First-principles data

Compound, Method, Remark, Energy of reaction with all species adsorbed separately [eV]
the reaction SiBr3I* → SiBr2I* + Br* on Si-terminated hexagonal MoSi2(10-11), optB88-vdW//rev-vdW-DF2, not checked against measurements; the surface itself rearranges, -1.24